With DD-PBE0 on HSE06 geometries, we obtain for an O_C center in 4H-silicon carbide (4H polytype, charge +1, spin 1/2, on the hexagonal site of C, about Cs symmetry, nucleus: C with 4 Si at 1.85 to 1.88 Å, 1.85 Å from the atom with the most spin) a ¹³C isotropic hyperfine parameter a_iso of 1.42 MHz, a dipolar ¹³C hyperfine coupling constant T (A∥ = a_iso + 2T) of 3.36 MHz and a spin-up minus spin-down electron count in the atom's Voronoi cell of 0.037 electrons.

Calculations on a Cu_C center in cubic diamond (carbon) (charge +1, spin 1, about C3v symmetry, nucleus: C with 4 C at 1.52 to 1.55 Å, 3.92 Å from the atom with the most spin, mean of 6 alike) with DD-PBE0 on HSE06 geometries yield a ¹³C isotropic hyperfine parameter a_iso of 12.4 MHz, a dipolar ¹³C hyperfine coupling constant T (A∥ = a_iso + 2T) of 2.44 MHz and a spin-up minus spin-down electron count in the atom's Voronoi cell of 0.035 electrons.